YZr2N3 in P-3m1, (11-20) surface, 9.8 Å film / r2SCAN / surface energy per unit area 2.63 J m-2